[r²SCANh] Cd16Ge16HN31 (space group P1): volume = 13 Å³/atom
[DFT (r2SCAN)] BiOY2 (space group P4/nmm), (211) surface: surface energy = 0.9 J/m2